PBEsol on HSE06 geometries predicts that a Cd-for-Ge substitution in tetragonal germanium dioxide (charge -1, spin 1/2, about D2h symmetry, nucleus: Ge with 6 O at 1.79 to 1.93 Å, 3.48 Å from the atom with the most spin, mean of 4 alike) has an e²qQ/h of ⁷³Ge of 37.9 MHz and an integrated spin magnetization in the atom's Voronoi volume of 0.000 electrons.